Calculated properties

Sr<sub>2</sub>CuGa (R3m, #160)
functional: PET-MAD-S 1.6 (machine-learned potential)
C44: 13.90 GPa
Poisson's ratio (Voigt–Reuss–Hill average): 0.274
longitudinal sound speed in the polycrystalline material: 3.534 km s⁻¹
v<sub>t</sub> (polycrystal): 1.970 km s⁻¹
θ<sub>D</sub> from the mean sound velocity: 202.9 K